SrTiO$_3$ glass, reaction Ti-O + H2O → Ti-OH + H-O of one molecule with one Ti-O bond, at one 1.8 Å bond picked for a low transition state, with the attacked Ti bonded to 5 O, and the leaving O to 1 Ti and 3 Sr at angles of 100°, 100° and 106° to the bond; transition-state theory on r2SCAN+rVV10 (remark: not checked against measurements; a learned potential made the glass; other bonds change too; includes the molecule's move from another atom, where it may react more easily; rough, as the saddle's unstable mode wasn't resolved; the attacked bond doesn't fully break; a higher saddle may lie on the way; no tunnelling or back reaction); decadic logarithm of the kinetic prefactor in s⁻¹ with the zero-point vibrational term at 25 °C: 13.0; decadic logarithm of the kinetic prefactor in s⁻¹ with the zero-point vibrational term at 400 °C: 13.2; decadic logarithm of the kinetic prefactor in s⁻¹ with the zero-point vibrational term at 900 °C: 13.4
Al$_3$Sc (space group Pm-3m), palladium impurity atoms dissolved, rich limits set by the pure elements or spontaneous vacancies, ignoring other compounds; PBEsol on r2SCAN geometries (remark: the same calculation in r2SCAN missed its lab check); Q (V_Al mechanism, equilibrium, Al-rich, from the most stable site): 3.06 eV; equilibrium activation energy for diffusion by the Al vacancy mechanism, relative to its most stable site (Sc-rich limit): 2.43 eV
Ti2N (space group P42/mnm), Cu migration by the interstitial mechanism; r2SCAN; Cu magnetic moment in the lowest-energy configuration: 0.0 μB; defect relaxation volume in the ground state: 10.1 Å³; shortest Cu-Ti distance in the lowest-energy state: 2.25 Å; shortest Cu-N distance in the lowest-energy state: 2.64 Å
gas-phase reaction Hhfac → hfac + H, Hhfac: hexafluoroacetylacetone (enol), hfac: hexafluoroacetylacetonate; RPBE//PBE0-D3(BJ) (remark: not checked against measurements); enthalpy of reaction at 298 K: 389.9 kJ mol⁻¹
sinoite (Si$_2$N$_2$O), Si monovacancy (V$_{\mathrm{Si}}$), charge -4; r2SCAN (remark: such values missed their lab check); initial-state N 1s core-level shift ΔE$_B$ with respect to the perfect crystal for the atom at 1.2 Å from the defect centre: -5.46 eV; initial-state O 1s core-level shift ΔE$_B$ with respect to the perfect crystal for the atom at 1.9 Å from the defect centre: -2.89 eV; initial-state N 1s core-level shift ΔE$_B$ with respect to the perfect crystal for the atom at 1.9 Å from the defect centre: -2.81 eV; initial-state O 1s core-level shift ΔE$_B$ with respect to the perfect crystal for the atom at 2.1 Å from the defect centre: -2.83 eV; initial-state N 1s core-level shift ΔE$_B$ with respect to the perfect crystal for the atom at 2.7 Å from the defect centre: -4.70 eV; initial-state N 1s core-level shift ΔE$_B$ with respect to the perfect crystal for the atom at 3.1 Å from the defect centre: -4.52 eV
amorphous oxide with a metal composition of In:Ga:Zn = 1:2:1, 16 O atoms (those within 4 Å of the defect) at an O vacancy holding one H (charge -1; as H on metal; the missing O was bonded to 1 In and 2 Ga; nearest metals In at 1.6 Å, Ga at 1.7 Å, Ga at 2.0 Å, Zn at 3.4 Å and In at 3.8 Å); r2SCAN (remark: not checked against measurements; a learned potential made the glass; metals trap two of the electrons, and in HSE06 such forms are almost never as stable as charge +1; without the cell's charged background, about 0.2 eV higher per unit of positive charge); mean initial-state ΔE$_B$(O 1s) relative to the same atoms with no defect: -0.12 eV
free-standing 2H-MoTe$_2$ monolayer with Pd at the Mo site; HSE06 (remark: a hybrid suits the metal reservoir poorly; a lower bound, as the guest's own compounds aren't counted; not checked against measurements); formation energy of the neutral defect under Mo-rich conditions, with μ_Pd referenced to fcc Pd: 1.85 eV; formation energy of the neutral defect under Te-rich conditions, with μ_Pd referenced to fcc Pd: 0.85 eV
Sn–Sn pair (neutral atoms, isolated), lowest electronic state found, classical scattering by the repulsive part of the potential, by centre-of-mass energy; scalar-relativistic MP2 (remark: not checked against measurements); diffusion cross section at 100 eV: 5.41 Å²; diffusion cross section at 300 eV: 3.59 Å²
an O vacancy in amorphous InGaZnO4 of low density (5.24 g/cm³), mean over samples, Fermi level at the conduction band minimum, against ½O2; DD-PBE0 (remark: a learned potential made the glass; not checked against measurements); formation energy of the energetically most favourable site, charge +2: 3.43 eV; formation energy of the energetically most favourable site, charge 0: 2.45 eV
gas-phase reaction Ti(NMe2)3(Me-amd) → Ti(NMe2)2(Me-amd) + NMe2, Me-amd: N,N'-dimethylacetamidinato; PBE0-D3(BJ); d(Ti-N) to the leaving ligand in the reactant: 1.922 Å; cumulative Wiberg-Mayer bond order of the leaving ligand to the remaining fragment: 0.93; relaxed bond force constant k$_{relaxed}$ for the bond that dissociates: 271 N/m; Q$_{Bader}$(L), L = leaving ligand, reactant geometry: -0.52 e; vertical electronic dissociation energy (unrelaxed fragments): 329 kJ mol⁻¹
fragmentation of an isolated GeF$_4$(NH$_3$) molecule into GeF$_4$⁻ and NH$_3$ upon electron attachment; r2SCAN-D4//ωB97X-D3(BJ) (remark: not checked against measurements); minimum energy thermochemically required for the reaction at 0 K: -0.78 eV
AlN(10-10), with one OH on each top Al and one H on each top N, after replacing 6.5 OH per nm² by Cl, removal of one surface atom as AlCl3(g), 0.93 nm² cell; HSE06//r2SCAN+rVV10 (remark: not checked against measurements; an upper bound; the starting surface has a lower form); minimum removal energy over the sites sampled, any ligands coming from the surface: 5.60 eV
monoclinic HfO$_2$ (space group P2$_1$/c), interstitial B (B$_{\mathrm{i}}$), charge +3, atom: Hf with 7 O at 2.02 to 2.28 Å and 1 B at 2.36 Å, 2.4 Å from the defect; PBEsol ΔSCF on r2SCAN geometries (remark: such values missed their lab check, which had only other elements; the frozen core may make Hf's shifts 10 to 20% too large); E$_B$(Hf 4f) − E$_B$(Hf 4f, perfect crystal): 0.92 eV
gas-phase dissociation iPrNH2 → NHiPr + H, parent molecule: isopropylamine; ωB97M-V//ωB97X-D3(BJ) (remark: not checked against measurements); BDE at 0 K: 4.23 eV
aqueous Si-N bond scission in SiH(OH)$_2$-NHSiH$_3$ (a cluster representing silicon nitride) by HF in the presence of H$_3$O⁺, 3 further explicit waters, etchant at 1 mol/L, its parts already together, associative path; DLPNO-CCSD(T)/CBS//B3LYP-D4 plus ωB97M-V/SMD solvation (remark: this method missed its lab check; the change with temperature is unreliable; ωB97M-V's Si-N barriers are far below those from measured etch rates); decadic logarithm of the Eyring–Polanyi rate per bond in s⁻¹ at 80 °C with the pre-formed etchant complex at 1 mol dm⁻³: 7.2
cyclo-C(CHCH$_2$)CHCHCHCHCH adsorbed on Ru(10-15); optB88-vdW//rev-vdW-DF2 (remark: the same calculation in rev-vdW-DF2 missed its lab check); adsorption energy (negative values indicate binding): -3.67 eV; formation energy w.r.t. CH$_4$(g) + H$_2$(g): 5.11 eV